Calculated properties

r2SCAN+D3(BJ) predicts that GeSSe in P-3m1 has a density of states within about 0.4 eV of the Fermi level of 0.145 states/eV per atom.

PBEsol gives a neutral Al_Co center in CoAl in R3̄m (32-site supercell) a density of states within about 0.4 eV of the Fermi level of 0.857 states/eV per atom, a spin polarisation near the Fermi level of -21.90 %, a net spin moment of the cell of 7.149 μB and a largest spin moment on one atom of 0.634 μB.